{"compound": "MgHgS2", "space_group": "P-4m2", "system": "at 4 GPa", "method": "PBE0@PBE", "theoretical band gap [eV]": 3.00}
{"compound": "ordered Ga0.5Al0.25In0.25As0.75Sb0.25", "space_group": "Cm", "system": "+2% biaxial strain in (100), no Poisson relaxation", "method": "evGW0@r2SCAN", "theoretical band gap [eV]": 0.75}
{"compound": "V4FeW3", "space_group": "Im-3m", "method": "hybrid DFT (HSE06)", "theoretical band gap [eV]": 0.00}
{"compound": "AlB4N5", "space_group": "R3m", "system": "-1% biaxial strain in the (0001) plane", "method": "DFT (r2SCAN)", "theoretical band gap [eV]": 3.28}
{"compound": "CsRbSn2O3", "space_group": "R-3m", "system": "pressure: 3 GPa", "method": "DD-r2SCANH", "theoretical band gap [eV]": 2.11}
{"compound": "AgCu2AsO4", "space_group": "Pmn21", "method": "DFT-PBEsol", "theoretical band gap [eV]": 0.00}
{"compound": "SrLa2S2F4", "space_group": "I4/mmm", "system": "+1% biaxial strain in (001), no Poisson relaxation", "method": "evGW@r2SCAN", "theoretical band gap [eV]": 4.52}
{"compound": "ordered BiSeI0.5Br0.5", "space_group": "Pm", "system": "+1.6% strain applied along the [001] axis", "method": "rVV10", "theoretical band gap [eV]": 0.96}
{"compound": "VTe2", "space_group": "P-3m1", "system": "shear strain of +3.6% between the [1-100] and [0001] directions", "method": "HISS", "theoretical band gap [eV]": 0.00}
{"compound": "TiNb2", "space_group": "Cmmm", "method": "BEEF-vdW", "theoretical band gap [eV]": 0.00}
{"compound": "ordered ZnSe0.5Te0.5", "space_group": "P3m1", "method": "DD-RSH-CAM", "theoretical band gap [eV]": 1.68, "experiment": "ZnSe0.5Te0.5 (alloy, F-43m): band gap 2.12 eV"}
{"compound": "SnPtS4", "space_group": "P-3m1", "system": "+4.5% strain applied along the [1-100] axis", "method": "HSE06+D3(BJ)", "theoretical band gap [eV]": 1.20}